Simulation summary

[GGA-PBE] tetragonal TiSe₂ (titanium diselenide) (P4₂/nmc), under 2 GPa: lattice parameter a = 4.433 angstrom, length of lattice vector c = 6.412 angstrom, density ρ = 5.423 g/cm^3, average nearest-neighbor distance = 2.561 angstrom, average nearest-neighbor distance at the 4-coordinate Ti site = 2.561 angstrom; vs lab value: TiSe2 (hexagonal, P-3m1) at ambient pressure: density 5.26 g/cm³
[GFN1-xTB (tight binding)] orthorhombic B₄P₂AsSb (Pmm2): speed of sound (longitudinal, polycrystalline) = 7.999 km/s, speed of sound (shear waves, polycrystal) = 4.957 km/s, θD from elastic constants = 687.0 K
[GGA-PBE] Cu₂ReBr₆, two-dimensional crystal: EA = 5.13 eV
[GGA-PBEsol] monoclinic In₃AlSb₂Bi₂ (Cm): atomic volume = 34.7 A^3/atom
[PBE+D3(BJ)] monoclinic VSnS₃Se (P2₁/m), +1.5% strain applied along the [001] axis: d_max from Sn to its first coordination shell = 2.715 angstrom, strain averaged over the two transverse directions = -0.241 %
[GGA-PBEsol] monoclinic CdCoSe₂ (Cm): net magnetization = 0.00 μ_B/atom
[GGA-PBEsol] tetragonal GaAl₆As₇ (I-4m2): density ρ = 3.917 g/cm^3, average nearest-neighbor distance = 2.459 angstrom, lattice parameter a = 4.018 angstrom, length of lattice vector c = 39.72 angstrom, average nearest-neighbor distance at the 4-coordinate As site = 2.459 angstrom
[GGA-PBEsol] trigonal Ag₂CoAl (P3m1): density ρ = 8.593 g/cm^3, average nearest-neighbor distance = 2.564 angstrom, lattice parameter a = 2.802 angstrom, length of lattice vector c = 8.572 angstrom, average nearest-neighbor distance at the 12-coordinate Ag site = 2.808 angstrom
[PET-OMAD-S (machine-learned potential)] tetragonal YSc₂InN₄ (I-4m2): bulk modulus = 180 GPa
[GGA-PBE] Mg4PbSiO8 (F-43m), +2% biaxial strain in the (111) plane: me* = 0.25 m_e
[MACE-MPA-0 (machine-learned potential)] cubic PbMn₃V₄O₁₂ (Im-3): atomic volume = 10.9 A^3/atom
[GGA-PBEsol] monoclinic AlB₃N₃P (Cm): me* = 0.73 m_e
[GGA-PBEsol] rutile zinc fluoride (P4₂/mnm), under 2.5 GPa: lowest optical phonon frequency at Γ (imaginary shown as negative) = 33.15 cm-1
[GGA-PBE] trigonal Mn₂MgF₆ (P-3m1) (remark: not the ground state): formation energy from the elements = -2.65 eV per atom
[PET-OMAD-S (machine-learned potential)] YSc2AlN4 (Cccm): atomic volume = 11.4 A^3/atom
[SevenNet-l3i5+D3(BJ) (machine-learned potential)] orthorhombic LiBiSCl₂ (Cmcm) (remark: without LO-TO splitting): ω_max(Γ) = 442 cm-1